Within SOGGA11, intermetallic Cu8Ni4InSn3 (I4mm, tetragonal) (remark: doubtful: it includes the strain energy of another functional's geometry) is found to have a ΔH_mix relative to Cu2NiSn (P4/nmm) and Cu2NiIn (P4/nmm) of -0.440 meV/atom.